First-principles data

crystal & symmetry & functional & remark & E_mix (ref. SiO2 and GeO2, both P41212) [meV per atom] \\
\hline
Si3GeO8 & C2 & DFT (PBEsol) & doubtful: it includes the strain energy of another functional's geometry & 6.580 \\
SiGe3O8 & C2 & revPBE+D3(BJ) & doubtful: it includes the strain energy of another functional's geometry & 5.640 \\